Simulation summary

We ran PBEsol on V₃B₄ [No. 71] (remark: not checked against measurements) and found that its ballistic conductance per area (across the (001) plane) is 0.756 ×10¹⁵ S/m², its ballistic conductance per area (across the (100) plane) is 0.925 ×10¹⁵ S/m², its ballistic conductance per area (across the (010) plane) is 0.816 ×10¹⁵ S/m², its ballistic conductance per area (across the (110) plane) is 0.830 ×10¹⁵ S/m², its ballistic conductance per area (across the (101) plane) is 0.918 ×10¹⁵ S/m² and its ballistic conductance per area (across the (011) plane) is 0.814 ×10¹⁵ S/m². We ran r²SCAN+rVV10 on a free-standing (111) slab of monoclinic (P21/c) HfO₂ with 3 cation layers (equilibrium in-plane lattice, per-area values based on the as-cut area, adsorbate-free) (remark: not checked against measurements) and found that its spacing between cation layers 1 and 2 (counted from the surface, mean of both faces) is 2.852 Å. We ran HSE06 on a nearest-neighbor Hᵢ–N_O pair in MgO [No. 225] (global-minimum configuration found for each charge state) (remark: the pair may not be bound; not checked against measurements) and found that its change in formation energy at a hydrostatic volume change of -1.5% (charge -2, Fermi level at the valence band top) is 276 meV, its change in formation energy at a hydrostatic volume change of +1.5% (charge -2, Fermi level at the valence band top) is -272 meV, its change in formation energy at -2% biaxial strain in the (001) plane in the most favourable orientation (charge -2, Fermi level at the valence band top) is 296 meV, its change in formation energy at +2% biaxial strain in the (001) plane in the most favourable orientation (charge -2, Fermi level at the valence band top) is -659 meV, its change in formation energy at -1% strain under uniaxial stress along [110] in the most favourable orientation (charge -2, Fermi level at the valence band top) is 39 meV and its change in formation energy at +1% strain under uniaxial stress along [110] in the most favourable orientation (charge -2, Fermi level at the valence band top) is -233 meV. When Al(CH₃O)(CH₃)* → Al(CH₃O)* + CH₃* on Al-terminated Al₃Ta(110) is calculated with RPBE//rev-vdW-DF2, the activation barrier from the adsorbed reactant is 1.13 eV. We ran r²SCAN on r²SCAN+rVV10 geometries on the reaction Si-O + H2 → Si-H + H-O of one molecule with one Si-O bond in porous organosilicate glass (SiCOH) with two methyl groups to three Si (modelled as Si27C18O45H54) (at one 1.62 Å bond picked for a low transition state, with the attacked Si bonded to 3 O and 1 C, and the leaving O to 2 Si at an angle of 136° to the bond) (remark: not checked against measurements; the glass is a bond-switching model) and found that its energy of the molecule beside the bond before it reacts (relative to the free gas and the empty glass) is -0.04 eV. When the reaction Ti(CH3CH(CH3)O)* + H* → Ti* + CH3CH(CH3)OH* on Al-terminated Al3Ti(110) is calculated with optB88-vdW//rev-vdW-DF2 (remark: the same calculation in rev-vdW-DF2 missed its lab check; only an estimate, as no saddle converged), the activation barrier from the separately adsorbed reactants is 2.23 eV. When the point defect F_N in h-BN [No. 194] (growth conditions chosen to minimise the dopant's formation energy, chemical potentials of -4.03 eV (F) and -2.81 eV (N) referenced to the elements) is calculated with r²SCAN+rVV10 with HSE06 band edges (remark: not checked against measurements), the formation energy with Fermi level at valence band top (charge +1) is 2.99 eV, the formation energy with Fermi level at valence band top (charge 0) is 4.38 eV, the formation energy with Fermi level at valence band top (charge -1) is 9.29 eV and the formation energy with Fermi level in mid gap is 4.38 eV. When an isolated pair of neutral Mn and Bi atoms (lowest electronic state found, classical scattering by the repulsive part of the potential, by centre-of-mass energy) is calculated with scalar-relativistic r²SCAN (remark: not checked against measurements), the momentum-transfer cross section (at 100 eV) is 4.95 Å², the momentum-transfer cross section (at 300 eV) is 3.08 Å², the momentum-transfer cross section (at 1000 eV) is 1.68 Å² and the momentum-transfer cross section (at 3000 eV) is 0.915 Å². When C on Si's site next to Ti on Si's site in β-Si3N4 [P63/m] (charge 0, Cs symmetry) is calculated with PBEsol at r²SCAN's lattice, the mean distance from C to 2 N neighbours (for the defect's C) is 1.490 Å. We ran RPBE//rev-vdW-DF2 on the reaction Rh(C2H4)2Cp(g) + 2 Al(CH3)3(g) → RhAl(s) + AlCp(g) + 3/2 CH2CHCCH(g) + 2 C2H4(g) + 6 H2(g) (remark: this method missed its lab check, putting depositions too far uphill) and found that its electronic reaction energy is 5.06 eV, its reaction free energy with each gas at 1 bar (200 °C) is -0.28 eV, its reaction free energy with each gas at 1 bar (300 °C) is -1.16 eV and its reaction free energy with each gas at 1 bar (400 °C) is -2.05 eV. When a Si atom (in Cl2HSi; bonded to H and 2 Cl, and to O of the surface) of reacted SiHCl3 (split into Cl2HSi (on O) and Cl (on Ga)) on am-InGaZnO₄ with a surface OH concentration of 6.9 per nm² (adsorption density 0.86 nm⁻²) is calculated with PBEsol ΔSCF on r²SCAN+rVV10 geometries (remark: not checked against measurements; one small patch, and a learned potential made the glass; the surface is metastable, as it has a lower form; other products may be lower), the core-level Si 2p3/2 binding-energy shift (relative to Si bonded to H and 3 Cl in gaseous SiHCl3) is -1.70 eV. When a freestanding (100)-oriented film of SnO₂ in the α-PbO₂ structure (Pbcn, 6 cation layers thick) (bare slab, Miller indices for a 4.7 × 5.7 × 5.2 Å cell) is calculated with r²SCAN+rVV10 (remark: the same calculation in HSE06 missed its lab check; the k-mesh can miss a band edge), the ionisation energy (from the bulk band edge, mean of both faces) is 8.93 eV.